Computed values

At the r²SCAN level, Hf2Au2Al (space group Cmmm) shows a unscreened plasma energy of free electrons of 4.36 eV, a least unscreened plasma energy over polarisations of 3.23 eV, a lowest plasmon of 14.27 eV, a plasmonic quality −ε1/ε2 at 633 nm of 0.04, a sunlight absorbed by an opaque piece of 41 % and a daylight through a 10 nm film of 27 %.